Calculated properties

At the transition-state theory on rev-vdW-DF2//r²SCAN+rVV10 level, the reaction Ru(tmm)(CO)3 → Ru(tmm)(CO)2* + CO (Ru(tmm)(CO)3 = tricarbonyl(trimethylenemethane)ruthenium) on α-cristobalite SiO2(101) (Si-H coverage 4.9 nm⁻²) (surface cell area 1.63 nm², p = 10 Pa) (remark: this method missed its lab check on sticking probabilities; a higher saddle may lie on the way) shows a log10 of the net rate per site in s⁻¹, ignoring competing reactions (150 °C) of -18.4, a log10 of the net rate per site in s⁻¹, ignoring competing reactions (250 °C) of -14.7, a log10 of the net rate per site in s⁻¹, ignoring competing reactions (350 °C) of -12.2 and a log10 of the net rate per site in s⁻¹, ignoring competing reactions (450 °C) of -10.4.

According to transition-state theory on r²SCAN+rVV10, the reaction N-H* + Ru(PhEt)(Et-chd) → N-Ru(Et-chd)(PhEt·H)* (Ru(PhEt)(Et-chd) = (1-ethyl-1,4-cyclohexadiene)(ethylbenzene)ruthenium) at a full inhibitor layer of acetylacetone (enol) (bound by Hacac + NH2* → C5H7O2* + NH3; 3.4 per nm²), less one molecule per cell, on a-Si3N4 with an areal density of 4.3 per nm² for NH2 and 4.3 per nm² for NH (surface cell area 1.16 nm², p = 10 Pa) (remark: not checked against measurements; a higher saddle may lie on the way; its edge-sharing tetrahedra may be unusually reactive; one patch of a glass that a learned potential made; the product can fall back, so it assumes a further step that takes 1 s; the slab has a lower form; with estimated vibrations) has a log10 of the net rate per site in s⁻¹, ignoring competing reactions (150 °C) of -38.3, a log10 of the net rate per site in s⁻¹, ignoring competing reactions (250 °C) of -34.0 and a log10 of the net rate per site in s⁻¹, ignoring competing reactions (350 °C) of -31.1.